We ran DFT-PBEsol on Hf substituting for Nb in GdNbO4 in C2/c (1 in 4) and found that its cell parameter a is 7.072 Å, its b-axis length is 10.98 Å, its c-axis lattice parameter is 5.108 Å, its mean dopant–neighbour distance over the 4 closest atoms is 2.006 Å and its change in cell volume per atom is 0.377 %.
When Nb_Mo (6-fold site) in tungsten molybdenum germanide WMo₉Ge₆ in C2 (1-in-18 replacement) is calculated with DFT-HSE06, the N(E) within ~0.4 eV of E_F is 0.463 states/eV per atom.
When neutral Rb_Au in rubidium magnesium gold telluride RbMgAuTe₂ in C2/m (relative to the pure elements, supercell of 30 atoms) is calculated with DFT-PBEsol, the formation energy E_f is -1.33 eV.
When a (010) slab of In-Sn-Bi compound InSn₃Bi in P2₁/m (t_film = 6.0 Å) is calculated with DFT-PBEsol, the work function φ is 3.93 eV.
When neutral Vac_Rh in V-Rh-Pd compound V₆RhPd in Pm-3 (cell size N_atoms = 32) is calculated with DFT-PBEsol, the N(E) within ~0.4 eV of E_F is 1.222 states/eV per atom.
We ran vdW-DF-cx on a neutral Al-on-Mo antisite in Mo2Zn9Al3 in P-3m1 (42-atom cell) and found that its N(E) within ~0.4 eV of E_F is 0.255 states/eV per atom.
We ran DFT-PBEsol on As substituting for P (site 2 of 2) in B2PSb in R3m (1 in 18) (remark: doubtful: the cell isn't fully relaxed) and found that its ΔE_sub is 0.43 eV.
We ran WC on La5Ga2 in Ibam (remark: doubtful: it includes the strain energy of another functional's geometry) and found that its ΔH_f is -0.32 eV per atom.